First-principles data

Crystal	Space group	Case	Theory	Remark	Result
intermetallic CoRuAl2	P4/mmm	-1.5% uniaxial deformation along [001]	DFT-PBEsol	-	density of states within about 0.2 eV of the Fermi level 0.590 states/eV per atom; mean Fermi velocity 3.732 10⁵ m/s; energy relative to the unstrained cell 2.257 meV/atom; uniaxial stress, positive in tension -4.056 GPa
HfTiN2	P4/mmm	+3.6% shear strain between [100] and [001]	AM05	-	density of states within about 0.2 eV of the Fermi level 0.388 states/eV per atom; mean Fermi velocity 7.668 10⁵ m/s; energy relative to the unstrained cell 5.973 meV/atom; shear stress 5.089 GPa
ordered Zr0.5Ti0.5Se2	I-4m2	-1.5% uniaxial deformation along [100]	DFT-PBE	-	density of states within about 0.2 eV of the Fermi level 0.260 states/eV per atom
ZrMoSi (zirconium molybdenum silicide)	P-62m	under 3 GPa	DFT-PBEsol	-	density of states within about 0.2 eV of the Fermi level 1.029 states/eV per atom
intermetallic LaScIn6	P4/mmm	(001) in-plane biaxial strain of +1.2%	DFT-PBEsol	doubtful	density of states within about 0.2 eV of the Fermi level 0.485 states/eV per atom; energy relative to the unstrained cell 2.534 meV/atom
Ni3Sn2Bi2	Cm	+2% uniaxial strain along [100]	optB86b-vdW	-	density of states within about 0.2 eV of the Fermi level 0.527 states/eV per atom
LaPd2Si2	I4/mmm	-	DFT-PBEsol	-	density of states within about 0.2 eV of the Fermi level 0.520 states/eV per atom
intermetallic ZrPd	Pm-3m	cell parameters taken from TiPd	DFT (r2SCAN)	-	density of states within about 0.2 eV of the Fermi level 0.977 states/eV per atom; mean Fermi velocity 5.918 10⁵ m/s
In2O (indium suboxide)	Pn-3m	-	DFT-PBEsol	-	density of states within about 0.2 eV of the Fermi level 0.547 states/eV per atom
F1 H1 Y1	F-43m	under 12 GPa	PW91+U	-	density of states within about 0.2 eV of the Fermi level 0.379 states/eV per atom; mean Fermi velocity 4.663 10⁵ m/s
Ca (calcium)	Im-3m	-	DFT-PBEsol	-	density of states within about 0.2 eV of the Fermi level 1.548 states/eV per atom; mean Fermi velocity 2.966 10⁵ m/s; energy relative to the I4/mmm structure 1.05 meV/atom
Ti2Nb2CN3	Pmmm	-	RPBE	doubtful: the k-mesh, or the interpolation on it, may be too coarse	density of states within about 0.2 eV of the Fermi level 0.403 states/eV per atom
HfTiSi2	P21/m	-	DFT-PBEsol	-	density of states within about 0.2 eV of the Fermi level 0.288 states/eV per atom
C3 Ge1 Si4	Cm	-2% uniaxial deformation along [001]	DFT-PBEsol	-	density of states within about 0.2 eV of the Fermi level 0.108 states/eV per atom; energy relative to the unstrained cell 4.588 meV/atom; uniaxial stress, positive in tension -5.676 GPa
MoN (molybdenum mononitride)	P63/mmc	-	revPBE	-	density of states within about 0.2 eV of the Fermi level 0.380 states/eV per atom
rock salt indium arsenide	-	(111) in-plane biaxial strain of -0.8%	PBEsol+SOC	-	density of states within about 0.2 eV of the Fermi level 0.564 states/eV per atom; mean Fermi velocity 8.173 10⁵ m/s
intermetallic CeNi4Sn	Cmmm	-	DFT-PBE	doubtful	density of states within about 0.2 eV of the Fermi level 1.424 states/eV per atom
PtBi2 (platinum dibismuthide)	P-3m1	P-3m1 before relaxation	DFT-PBEsol	-	density of states within about 0.2 eV of the Fermi level 0.631 states/eV per atom
intermetallic Th3Al2	P4/mbm	-	DFT-PBEsol	-	density of states within about 0.2 eV of the Fermi level 1.146 states/eV per atom; shear modulus (Hill average) 37.33 GPa; Young's modulus (Hill average) 95.16 GPa; elastic constant C11 117.3 GPa; elastic constant C12 67.45 GPa; elastic constant C13 49.35 GPa
WPtS4 (tungsten platinum sulfide)	P2/m	-	DFT (LDA)	-	density of states within about 0.2 eV of the Fermi level 0.464 states/eV per atom
S6 Si1 Sn1 Zr1	P3m1	-	SCAN	-	density of states within about 0.2 eV of the Fermi level 0.299 states/eV per atom
Sr2TiBiO6 (strontium titanium bismuth oxide)	P4/mmm	cell parameters taken from Sr2TiTaO6	DFT-PBE	-	density of states within about 0.2 eV of the Fermi level 0.084 states/eV per atom
intermetallic Ag5CuSn2	Pmm2	(010) in-plane biaxial strain of -1%	vdW-DF-cx	-	density of states within about 0.2 eV of the Fermi level 0.273 states/eV per atom; mean in-plane stress, positive in tension -1.504 GPa
Al2Cu	P4/mmm	-	DFT (r2SCAN)	-	density of states within about 0.2 eV of the Fermi level 0.269 states/eV per atom; mean Fermi velocity 11.35 10⁵ m/s
Al2 In3 P1 Sb4	R3m	-	DFT-PBEsol	-	density of states within about 0.2 eV of the Fermi level 0.039 states/eV per atom
LaFeGe3 (lanthanum iron germanide)	I4mm	-	rSCAN	-	density of states within about 0.2 eV of the Fermi level 0.478 states/eV per atom
Ni4AgCuSn2	R-3m	+1.5% uniaxial strain along [0001]	DFT-PBE	-	density of states within about 0.2 eV of the Fermi level 0.586 states/eV per atom; energy relative to the unstrained cell 1.877 meV/atom; uniaxial stress, positive in tension 2.592 GPa
CuCd2ZnO4 (copper cadmium zinc oxide)	P3m1	-	PBE+D3(BJ)	-	density of states within about 0.2 eV of the Fermi level 0.467 states/eV per atom; spin polarisation near the Fermi level -58.04 %; largest spin moment on one atom 0.362 μB
Re3N (rhenium nitride)	P-6m2	(11-20) in-plane biaxial strain of +2%	DFT-PBEsol	doubtful: the k-mesh, or the interpolation on it, may be too coarse	density of states within about 0.2 eV of the Fermi level 0.462 states/eV per atom; mean Fermi velocity 5.790 10⁵ m/s
BaCuHfO4	I4mm	at 8 GPa	DFT (r2SCAN)	doubtful	density of states within about 0.2 eV of the Fermi level 0.090 states/eV per atom
intermetallic MnFeNi	Imm2	under biaxial strain of +2.4% in the (001) plane, other dimensions fixed	DFT-PBEsol	doubtful: the average over energy may be far from the value at the Fermi level itself, and can even change the other way	density of states within about 0.2 eV of the Fermi level 1.555 states/eV per atom
Cu	Fm-3m	-	DFT (r2SCAN)	-	density of states within about 0.2 eV of the Fermi level 0.277 states/eV per atom; mean Fermi velocity 11.77 10⁵ m/s